Crystal & Space group & Functional & Remark & Formation energy [eV/atom] \\
\hline
monoclinic Pb$_{4}$S$_{2}$SeTe & C2/m & PET-OMat-S (machine-learned potential) & - & -0.50 \\
tetragonal Ti$_{2}$WSi$_{2}$ & P4/mbm & HSE06 hybrid DFT & - & -0.74 \\
V2CoPd & P4/mmm & WC & doubtful: it includes the strain energy of another functional's geometry & -0.20 \\
tetragonal Cu$_{4}$As & I4/m & PET-OMat-S (machine-learned potential) & - & 0.05 \\
monoclinic CsVCl$_{6}$ & C2/m & MS0 & doubtful: it includes the strain energy of another functional's geometry & -1.36 \\
Sr2CaAsPO8 & R3m & MACE-MPA-0 (machine-learned potential) & - & -2.72 \\
monoclinic Mg$_{2}$GeSi$_{2}$O$_{8}$ & C2/m & SevenNet-l3i5 (machine-learned potential) & - & -2.43 \\
Ba2SrIn & I-4 & r2SCAN meta-GGA & doubtful: it includes the strain energy of another functional's geometry & -0.27 \\
rhombohedral Fe$_{6}$MnCo$_{2}$ & R-3 & HSE06 hybrid DFT & doubtful & -0.11 \\
rhombohedral Ba$_{4}$SiGe$_{7}$ & R3 & PET-OMAD-S (machine-learned potential) & - & -0.52 \\
triclinic Ti$_{8}$FeCo$_{3}$In$_{4}$ & P1 & BEEF-vdW & doubtful: it includes the strain energy of another functional's geometry & -0.21 \\
monoclinic CoPtIr$_{2}$Ge$_{2}$Si$_{6}$ & Pm & SOGGA & - & -0.51 \\
BaAl2S2Se2 & Cccm & PET-OMat-S (machine-learned potential) & - & -1.41 \\
hexagonal Y$_{3}$Pd$_{3}$Si$_{2}$Ge & P-62m & GGA-PBEsol & - & -1.00 \\
orthorhombic BaSr$_{3}$Pd & Cmc2$_{1}$ & vdW-DF3-opt2 & doubtful: it includes the strain energy of another functional's geometry & -0.30 \\
hexagonal BaSrMg$_{12}$Zn$_{8}$ & P-6m2 & GGA-PBEsol & - & -0.13 \\